We ran OFR2 on GaAuCa2 (Amm2) (remark: doubtful: it includes the strain energy of another functional's geometry) and found that its formation energy is -0.60 eV per atom. When Pt2Ta (Cmcm) is calculated with OFR2 (remark: doubtful: it includes the strain energy of another functional's geometry), the formation energy is -0.77 eV per atom.